Relaxed structures from a DFT study of As on Ga's site at the perfect screw dislocation in GaP (F-43m)

They can include metastable forms and reference structures, such as a clean host or a free molecule. Learned potentials proposed many of the starting structures, and made any amorphous part.

The defect in the dipole's cell (AsGa287P288, charge -2), relaxed in r2SCAN:
576
Lattice="20.4179 -18.8984 1.9269 19.8643 18.8984 -1.9277 0 0 15.4207" pbc="T T T"
Ga 28.948 9.842 -0.946
P 13.308 8.991 -0.722
P 26.708 9.102 -0.74
P 24.496 5.942 -0.551
Ga 13.307 6.634 -0.649
Ga 15.533 9.794 -0.576
Ga 22.238 9.866 -0.556
Ga 24.45 13.041 -0.583
P 17.802 5.89 -0.485
Ga 20.026 6.697 -0.473
P 20.012 9.059 -0.515
P 15.529 12.152 -0.544
P 22.225 12.23 -0.496
Ga 17.747 12.962 -0.459
Ga 17.835 3.532 -0.342
P 17.725 15.32 -0.319
Ga 19.934 16.14 -0.29
Ga 32.376 0.314 0.006
Ga 39.124 0.383 0.019
P 19.859 18.495 -0.034
P 26.858 -0.444 0.125
Ga 5.558 0.463 0.095
P 24.686 -3.557 0.381
Ga 13.579 -2.838 0.366
P 5.471 2.809 0.368
Ga 34.556 3.483 0.415
Ga 26.925 -2.783 0.496
P 32.346 2.678 0.575
Ga 7.697 3.558 0.607
Ga 11.35 -6.047 0.738
P 11.396 -3.728 0.659
P 7.7 5.927 0.71
P 29.218 -6.667 0.822
Ga 30.075 6.672 0.841
P 9.939 9.037 0.948
P 30.08 9.045 0.933
Ga 9.933 6.675 1.026
P 9.089 -6.693 1.066
As 28.999 -0.562 1.109
Ga 27.899 3.569 1.067
P 27.836 5.945 1.128
Ga 31.44 -5.876 1.151
P 31.413 -3.502 1.198
Ga 12.18 9.788 1.163
Ga 25.593 9.891 1.222
P 12.242 2.681 1.294
P 14.443 5.856 1.32
P 25.59 12.259 1.298
Ga 6.766 -2.658 1.446
Ga 16.669 6.658 1.42
Ga 23.375 6.726 1.379
P 16.66 9.018 1.367
P 23.363 9.092 1.356
Ga 18.884 9.826 1.414
Ga 14.403 12.935 1.373
P 4.554 -3.493 1.512
Ga 33.641 -2.803 1.533
P 10.306 -0.547 1.501
P 25.661 2.778 1.503
Ga 14.46 3.496 1.468
P 21.148 5.919 1.462
P 18.872 12.186 1.461
Ga 21.091 12.997 1.456
P 18.956 2.743 1.621
Ga 21.175 3.556 1.6
P 21.059 15.356 1.608
Ga 12.445 0.358 1.845
P 33.555 -0.45 1.899
P 16.832 -0.431 1.948
P 23.428 -0.391 1.934
Ga 2.185 0.422 1.922
Ga 19.042 0.389 1.895
Ga 25.614 0.418 1.883
P 6.686 -0.32 2.001
Ga 35.774 0.36 1.954
P 19.209 -16.158 2.199
Ga 21.422 -15.342 2.214
P 21.337 -3.55 2.207
Ga 16.891 -2.789 2.187
Ga 23.558 -2.742 2.244
P 21.404 -12.983 2.348
P 19.145 -6.715 2.349
P 14.676 -3.601 2.312
P 35.722 2.714 2.288
Ga 4.353 3.585 2.308
Ga 16.927 -12.246 2.393
Ga 23.627 -12.181 2.422
P 16.929 -9.881 2.443
Ga 19.152 -9.077 2.396
Ga 14.682 -5.962 2.44
Ga 21.368 -5.908 2.355
P 14.706 -13.043 2.487
P 23.624 -9.823 2.451
P 25.845 -6.672 2.514
Ga 10.198 -2.795 2.496
Ga 12.453 -9.109 2.646
Ga 25.85 -9.021 2.582
P 28.09 -3.571 2.557
P 8.825 2.886 2.621
Ga 31.241 3.509 2.605
P 12.46 -6.749 2.663
Ga 28.088 -5.912 2.722
P 31.215 5.882 2.719
Ga 8.744 0.566 2.894
Ga 28.95 9.854 2.905
P 11.081 5.868 3.021
P 32.602 -6.759 3.069
Ga 7.964 -5.857 3.053
P 28.964 2.957 3.08
Ga 11.08 3.499 3.119
Ga 26.722 6.729 3.088
P 13.306 9.004 3.134
P 26.712 9.098 3.115
P 7.987 -3.478 3.215
Ga 30.292 -2.791 3.164
Ga 28.793 0.673 3.221
Ga 13.313 6.644 3.209
P 24.492 5.945 3.297
P 20.008 9.052 3.34
Ga 15.534 9.797 3.279
Ga 22.234 9.86 3.298
P 15.528 12.155 3.311
Ga 24.447 13.032 3.266
P 34.815 -3.608 3.428
Ga 24.522 3.578 3.411
P 17.794 5.878 3.371
Ga 20.02 6.689 3.381
P 22.223 12.223 3.358
Ga 17.747 12.964 3.397
Ga 3.405 -2.72 3.498
P 15.595 2.704 3.456
P 22.297 2.775 3.544
Ga 17.82 3.516 3.515
P 17.724 15.323 3.539
Ga 37.022 -2.791 3.553
Ga 19.932 16.144 3.57
P 3.263 -0.374 3.829
P 20.144 -0.408 3.849
P 36.973 -0.434 3.812
Ga 15.64 0.359 3.818
Ga 22.335 0.419 3.823
P 19.855 18.499 3.839
P 13.39 -0.455 3.918
P 26.76 -0.343 3.854
Ga 5.444 0.43 3.915
Ga 32.577 0.357 3.937
Ga 39.169 0.388 3.853
P 22.556 -16.122 4.119
P 18.006 -3.58 4.13
Ga 20.219 -2.763 4.104
Ga 18.075 -15.38 4.158
P 24.69 -3.508 4.239
Ga 13.528 -2.806 4.22
P 5.483 2.799 4.225
P 18.06 -13.016 4.299
Ga 20.281 -12.208 4.285
P 20.277 -9.845 4.326
P 22.494 -6.678 4.309
Ga 18.028 -5.94 4.271
Ga 26.919 -2.702 4.333
P 30.441 -0.56 4.33
Ga 34.59 3.493 4.279
P 24.754 -12.957 4.356
Ga 15.809 -9.107 4.387
Ga 22.503 -9.04 4.363
P 15.808 -6.745 4.354
Ga 24.723 -5.872 4.396
P 32.375 2.688 4.45
Ga 13.583 -12.263 4.457
Ga 26.981 -12.171 4.528
P 13.588 -9.903 4.528
P 26.984 -9.818 4.534
P 11.28 -3.503 4.495
Ga 7.688 3.671 4.504
Ga 11.299 -5.901 4.586
P 7.684 5.999 4.581
P 29.238 -6.729 4.688
Ga 30.075 6.679 4.705
Ga 29.227 -9.078 4.762
P 9.947 9.032 4.814
P 30.077 9.049 4.784
P 9.08 -6.671 4.926
Ga 9.94 6.676 4.886
Ga 31.495 -6.041 4.99
P 31.524 -3.719 5.024
P 27.828 5.97 5.006
Ga 12.187 9.777 5.041
Ga 27.826 3.613 5.089
Ga 25.583 9.89 5.07
P 12.23 2.633 5.181
P 14.437 5.84 5.179
Ga 23.37 6.721 5.233
P 16.658 9.014 5.222
P 23.358 9.086 5.209
P 25.575 12.252 5.155
Ga 14.409 12.926 5.239
Ga 6.784 -2.694 5.276
Ga 14.454 3.471 5.336
P 21.144 5.919 5.317
Ga 16.665 6.65 5.277
Ga 18.883 9.824 5.269
P 18.874 12.187 5.316
Ga 21.095 13.001 5.31
P 4.56 -3.507 5.362
Ga 33.707 -2.847 5.37
P 25.611 2.809 5.366
Ga 8.716 0.524 5.514
P 18.956 2.742 5.474
Ga 21.175 3.558 5.453
P 21.068 15.362 5.461
P 33.77 -0.493 5.73
P 16.823 -0.439 5.749
Ga 19.02 0.387 5.73
Ga 25.632 0.457 5.713
P 6.576 -0.368 5.792
P 23.434 -0.37 5.784
Ga 2.192 0.424 5.81
Ga 35.921 0.358 5.797
Ga 12.362 0.322 5.916
Ga 16.88 -2.793 6.032
P 19.22 -16.156 6.05
Ga 21.431 -15.342 6.066
P 14.667 -3.608 6.138
P 21.337 -3.543 6.068
Ga 23.553 -2.721 6.109
P 35.751 2.703 6.142
Ga 4.353 3.587 6.148
P 21.412 -12.981 6.202
P 19.145 -6.712 6.21
Ga 21.368 -5.903 6.214
Ga 16.933 -12.242 6.251
Ga 23.634 -12.176 6.277
P 16.93 -9.877 6.304
P 23.629 -9.817 6.305
Ga 19.153 -9.073 6.255
Ga 14.679 -5.968 6.283
P 14.71 -13.039 6.352
Ga 25.86 -9.027 6.431
P 25.852 -6.668 6.361
P 28.09 -3.534 6.362
P 8.822 2.762 6.413
Ga 12.45 -9.109 6.471
P 12.451 -6.747 6.46
Ga 28.09 -5.893 6.535
Ga 31.177 3.495 6.491
Ga 10.198 -2.889 6.565
P 30.426 -0.586 6.596
P 31.202 5.872 6.576
Ga 28.945 9.845 6.765
Ga 7.944 -5.87 6.919
Ga 30.353 -2.923 6.861
P 10.296 -0.565 6.908
P 11.069 5.863 6.877
P 32.608 -6.775 6.966
P 28.943 2.788 6.962
Ga 11.042 3.499 6.952
Ga 26.7 6.766 6.952
P 13.31 8.987 6.998
P 26.701 9.118 6.969
P 7.949 -3.506 7.101
Ga 13.309 6.63 7.067
Ga 15.535 9.79 7.138
Ga 24.449 13.042 7.124
P 17.803 5.888 7.229
P 24.484 5.952 7.159
Ga 20.027 6.695 7.241
P 20.011 9.058 7.198
Ga 22.237 9.866 7.154
P 15.53 12.149 7.173
P 22.224 12.23 7.215
P 34.818 -3.618 7.304
Ga 3.416 -2.71 7.348
P 15.624 2.71 7.321
Ga 24.507 3.589 7.302
Ga 17.748 12.96 7.254
Ga 37.022 -2.796 7.417
P 22.286 2.779 7.406
Ga 17.838 3.53 7.374
P 17.725 15.318 7.399
Ga 19.933 16.14 7.424
Ga 32.491 0.3 7.585
P 3.341 -0.361 7.697
P 20.115 -0.402 7.706
P 26.683 -0.389 7.665
P 36.97 -0.444 7.71
Ga 15.805 0.369 7.679
Ga 22.319 0.422 7.677
Ga 39.155 0.385 7.731
P 19.854 18.494 7.692
P 13.65 -0.48 7.761
Ga 5.558 0.463 7.808
Ga 28.808 0.565 7.872
P 22.555 -16.118 7.979
Ga 18.093 -15.374 8.015
P 17.993 -3.573 7.986
Ga 20.21 -2.758 7.961
Ga 20.287 -12.206 8.139
Ga 18.019 -5.934 8.127
P 24.694 -3.52 8.084
Ga 13.58 -2.837 8.08
P 5.472 2.81 8.08
Ga 34.57 3.462 8.121
P 18.068 -13.014 8.154
P 24.758 -12.952 8.214
P 20.281 -9.846 8.18
Ga 15.8 -9.102 8.245
Ga 22.505 -9.04 8.219
P 15.796 -6.738 8.212
P 22.496 -6.681 8.162
Ga 26.923 -2.714 8.185
Ga 13.57 -12.254 8.317
Ga 24.724 -5.877 8.25
P 32.352 2.629 8.272
Ga 7.698 3.559 8.319
Ga 26.978 -12.148 8.412
P 13.569 -9.881 8.383
P 26.983 -9.797 8.401
Ga 11.35 -6.046 8.45
P 11.397 -3.727 8.371
P 7.701 5.927 8.422
P 29.226 -6.694 8.526
Ga 29.228 -9.053 8.612
Ga 30.081 6.688 8.569
P 30.082 9.057 8.644
Ga 9.933 6.676 8.741
P 9.94 9.039 8.664
P 9.089 -6.69 8.776
Ga 31.461 -5.947 8.838
P 27.824 6.016 8.845
P 31.459 -3.593 8.868
Ga 27.851 3.679 8.91
Ga 12.179 9.797 8.881
Ga 25.587 9.905 8.933
P 12.243 2.682 9.008
P 14.443 5.859 9.038
P 25.588 12.269 9.008
Ga 16.67 6.66 9.134
Ga 23.372 6.732 9.097
P 16.659 9.021 9.083
P 23.362 9.097 9.067
Ga 18.883 9.827 9.127
Ga 14.395 12.944 9.085
P 4.553 -3.492 9.223
Ga 33.671 -2.811 9.217
Ga 6.766 -2.657 9.157
P 10.307 -0.545 9.213
P 25.642 2.801 9.215
Ga 14.461 3.498 9.183
P 21.149 5.92 9.178
P 18.869 12.187 9.176
Ga 21.089 12.997 9.168
P 18.963 2.743 9.34
Ga 21.182 3.556 9.325
P 21.055 15.356 9.323
P 33.549 -0.469 9.554
P 23.421 -0.377 9.639
Ga 35.767 0.345 9.634
Ga 2.182 0.423 9.64
Ga 12.447 0.359 9.559
Ga 19.055 0.391 9.638
Ga 25.609 0.428 9.568
P 16.842 -0.429 9.674
P 6.685 -0.319 9.714
P 19.219 -16.156 9.913
Ga 21.43 -15.336 9.927
P 21.343 -3.544 9.917
Ga 16.894 -2.787 9.906
P 14.678 -3.599 10.026
Ga 23.565 -2.725 9.961
P 35.715 2.699 10.002
Ga 4.354 3.589 10.019
P 21.41 -12.977 10.06
Ga 16.927 -12.253 10.103
Ga 23.632 -12.171 10.133
Ga 19.152 -9.077 10.107
P 19.147 -6.714 10.06
Ga 21.371 -5.902 10.067
P 14.703 -13.059 10.197
P 16.928 -9.885 10.154
P 23.632 -9.81 10.162
P 25.862 -6.645 10.218
Ga 14.684 -5.959 10.153
P 28.124 -3.495 10.205
Ga 10.199 -2.793 10.208
Ga 25.859 -9.001 10.291
P 8.826 2.888 10.332
Ga 31.213 3.494 10.338
Ga 12.457 -9.105 10.36
P 12.462 -6.746 10.375
Ga 28.102 -5.852 10.389
Ga 28.96 0.576 10.376
P 31.222 5.875 10.427
Ga 8.744 0.568 10.605
Ga 28.954 9.863 10.621
P 11.081 5.874 10.734
P 32.593 -6.75 10.797
Ga 7.965 -5.853 10.763
Ga 30.37 -2.746 10.765
P 28.97 2.895 10.779
Ga 11.08 3.504 10.831
Ga 26.714 6.767 10.819
P 26.71 9.126 10.827
P 7.988 -3.475 10.925
Ga 13.31 6.656 10.923
P 13.3 9.02 10.854
P 24.495 5.957 11.013
Ga 15.529 9.807 10.992
Ga 22.234 9.861 11.012
P 15.516 12.166 11.028
Ga 24.447 13.033 10.979
P 34.798 -3.6 11.145
Ga 24.538 3.591 11.142
P 17.796 5.88 11.084
Ga 20.021 6.691 11.096
P 20.009 9.053 11.053
P 22.223 12.224 11.07
Ga 17.737 12.97 11.11
Ga 3.402 -2.72 11.21
P 15.598 2.706 11.169
Ga 17.824 3.519 11.23
Ga 37.004 -2.788 11.265
P 22.318 2.777 11.268
P 17.706 15.329 11.255
Ga 19.917 16.144 11.283
P 26.9 -0.298 11.438
P 3.26 -0.374 11.545
P 36.921 -0.435 11.533
Ga 15.642 0.36 11.536
P 13.392 -0.453 11.632
P 20.204 -0.396 11.586
Ga 32.458 0.291 11.6
Ga 5.441 0.431 11.627
Ga 22.423 0.422 11.582
Ga 39.128 0.383 11.57
P 19.833 18.499 11.551
P 30.366 -0.642 11.675
P 22.557 -16.12 11.833
P 18.022 -3.574 11.843
Ga 20.239 -2.754 11.821
Ga 18.067 -15.385 11.869
P 24.73 -3.486 11.935
Ga 13.53 -2.803 11.933
P 5.483 2.801 11.936
P 18.058 -13.019 12.01
Ga 20.28 -12.206 11.996
P 20.281 -9.842 12.036
P 22.508 -6.667 12.016
Ga 18.035 -5.934 11.982
Ga 26.964 -2.638 12.008
Ga 34.549 3.469 11.992
P 24.757 -12.951 12.066
Ga 15.812 -9.105 12.098
Ga 22.508 -9.031 12.074
P 15.815 -6.743 12.065
Ga 24.739 -5.848 12.105
Ga 13.585 -12.267 12.17
Ga 26.983 -12.16 12.237
P 13.592 -9.904 12.238
P 26.987 -9.804 12.241
P 11.282 -3.499 12.206
P 32.347 2.647 12.162
Ga 7.688 3.677 12.213
Ga 11.302 -5.896 12.298
P 7.684 6.006 12.289
P 29.231 -6.683 12.379
Ga 30.087 6.687 12.421
Ga 29.223 -9.039 12.462
P 9.94 9.055 12.517
P 30.086 9.057 12.492
P 9.082 -6.663 12.636
Ga 9.937 6.695 12.592
Ga 31.481 -5.971 12.711
P 31.487 -3.654 12.731
P 27.846 5.986 12.694
Ga 27.916 3.63 12.83
Ga 12.174 9.813 12.756
Ga 25.585 9.892 12.792
P 12.229 2.634 12.89
P 14.436 5.842 12.888
P 16.657 9.018 12.931
P 23.36 9.087 12.923
P 25.576 12.253 12.869
Ga 6.784 -2.693 12.986
Ga 14.452 3.474 13.044
P 21.148 5.92 13.03
Ga 16.664 6.654 12.986
Ga 23.375 6.721 12.952
Ga 18.882 9.827 12.979
P 18.872 12.189 13.024
Ga 14.39 12.948 12.954
Ga 21.094 13.002 13.02
P 4.56 -3.506 13.073
Ga 33.666 -2.815 13.084
P 25.674 2.853 13.077
Ga 8.716 0.526 13.223
P 18.962 2.743 13.185
Ga 21.183 3.559 13.167
P 21.066 15.363 13.168
Ga 19.041 0.387 13.444
Ga 25.919 0.52 13.401
P 33.639 -0.474 13.476
P 6.576 -0.367 13.501
P 16.837 -0.436 13.46
P 23.636 -0.344 13.531
Ga 35.811 0.343 13.519
Ga 2.176 0.423 13.521
Ga 12.356 0.323 13.625
Ga 16.888 -2.79 13.741
P 19.208 -16.159 13.763
Ga 21.422 -15.344 13.777
P 14.674 -3.604 13.848
P 21.373 -3.526 13.777
Ga 23.604 -2.707 13.817
P 21.411 -12.982 13.912
P 19.157 -6.705 13.919
Ga 21.383 -5.892 13.922
P 35.723 2.699 13.858
Ga 4.35 3.587 13.857
Ga 16.924 -12.247 13.962
Ga 23.634 -12.171 13.987
P 16.932 -9.879 14.014
P 23.635 -9.811 14.015
Ga 19.155 -9.07 13.964
Ga 14.685 -5.964 13.992
P 14.705 -13.052 14.063
Ga 25.867 -9.009 14.139
P 25.87 -6.648 14.068
P 28.123 -3.467 14.058
P 8.821 2.765 14.121
Ga 12.457 -9.103 14.18
P 12.457 -6.741 14.169
Ga 28.106 -5.828 14.236
Ga 31.1 3.472 14.201
Ga 10.197 -2.888 14.275
P 31.21 5.865 14.284
Ga 7.945 -5.869 14.631
Ga 30.373 -2.661 14.551
P 10.292 -0.564 14.618
P 30.272 -0.307 14.642
P 28.952 2.615 14.597
P 11.067 5.868 14.581
P 32.582 -6.731 14.691
Ga 11.04 3.504 14.658
Ga 26.724 6.741 14.663
P 7.948 -3.505 14.811
P 34.785 -3.598 15.022
P 15.622 2.71 15.026
Ga 24.526 3.573 15.005
Ga 36.993 -2.79 15.135
Ga 3.415 -2.711 15.058
P 22.3 2.775 15.114
P 3.341 -0.362 15.401
P 20.158 -0.397 15.406
P 36.927 -0.436 15.421
Ga 15.799 0.368 15.379
Ga 22.383 0.417 15.364
P 13.646 -0.481 15.465
P 22.55 -16.119 15.688
Ga 18.067 -15.383 15.725
P 18.005 -3.569 15.692
Ga 20.225 -2.754 15.663
Ga 20.279 -12.213 15.847
Ga 18.026 -5.93 15.835
P 18.06 -13.02 15.864
P 24.757 -12.951 15.923
P 20.276 -9.853 15.89
Ga 22.5 -9.05 15.928
P 15.801 -6.733 15.92
P 22.491 -6.694 15.873
Ga 13.565 -12.252 16.024
Ga 15.802 -9.098 15.954
Ga 24.717 -5.902 15.959
Ga 26.979 -12.143 16.12
P 13.573 -9.877 16.092
P 26.985 -9.791 16.11
Ga 29.227 -9.03 16.319
